Computed values

Q: What does MEAM (force field) give for L12 Pd3Fe (Pm-3m)?
A: The volume is 14.2 Å³/atom.

Task: estimate the PBEsol result for the (100) surface of CrFeAs (P4/nmm) (7.1 Å film) (remark: doubtful).
Answer: net moment 0.82 μB/atom